DFT results

PBEsol on HSE06 geometries gives a tungsten substitutional on titanium in rutile titanium dioxide (charge 0, spin 1, about Cs symmetry, nucleus: Ti with 6 O at 1.93 to 2.00 Å, 3.56 Å from the atom with the most spin) (remark: hardly checked against measurements for such a metal; much of the isotropic part may be the PAW potential's error; the orbital term is left out, and may be large) a ⁴⁷Ti Fermi contact term a_iso of -4.69 MHz.